Computed values

crystal & system & method & remark & result \\
\hline
hexagonal La$_2$O$_3$ & Al–Zr complex ($\mathrm{Al_{La}}$–$\mathrm{Zr_{La}}$), charge -1, C1 symmetry, local vibrational mode: the 2nd highest of 4 found about its light atoms & HSE06 at r²SCAN's lattice & its lab check passed, but had no case like this & harmonic wavenumber 682 cm-1 \\
Ge(100)-(2×1), with one H on each dimer atom & etch step (*Ge)2(*GeH)Ge• + CH3Cl(g) → (*Ge)2(*GeH)GeCl + CH3(g) (the dangling bond taking Cl from CH3Cl), 1.28 nm² cell & transition-state theory on rev-vdW-DF2//r²SCAN+rVV10 & r2SCAN+rVV10 missed its lab check on barriers; semilocal DFT tends to lower or remove radicals' barriers & log10 of the rate of crossing the barrier in s⁻¹ (from the gas at 1 Torr, per free site, 25 °C) -0.1; log10 of the rate of crossing the barrier in s⁻¹ (from the gas at 1 Torr, per free site, 250 °C) 1.5; log10 of the rate of crossing the barrier in s⁻¹ (from the gas at 1 Torr, per free site, 600 °C) 2.7; log10 of the rate constant of crossing the barrier in s⁻¹ (from the adsorbed state, 25 °C) 5.9; log10 of the rate constant of crossing the barrier in s⁻¹ (from the adsorbed state, 250 °C) 8.8 \\
α-cristobalite SiO$_2$(101) surface with 4.9 single silanol groups/nm² & reaction O-AlH2(NEtMe2)* + NH3 → O-AlH(NH2)(NEtMe2)* + H2 (co-reactant's ligand exchange; following O-H* + AlH3(NEtMe2) → O-AlH2(NEtMe2)* + H2; the grafted Al is bonded to one O of the surface), lateral cell size 1.63 nm² & r²SCAN+rVV10 & - & highest occupied level of the slab (before the step, relative to vacuum) -6.57 eV; lowest unoccupied level of the slab (before the step, relative to vacuum) -0.93 eV; change in the cell's outward dipole (at the transition state, from the surface before the step) 0.26 e Å \\
the reaction SiH3SiHSiH3* → SiH3SiH* + SiH3* on Si-terminated HfSi(210) (axes b < c < a) & - & rev-vdW-DF2 & not checked against measurements; an adsorbate has partly split & reaction energy (each species adsorbed separately) -0.10 eV \\